Simulation summary

Crystal, Symmetry, Case, Functional, Work function [eV]
Sc2PtPd, Fm-3m, "(110) surface, 9.2 Å film", DFT-r2SCAN, 3.65
NbW, Fd-3m, "(111) surface, 11.1 Å film", DFT-r2SCAN, 3.52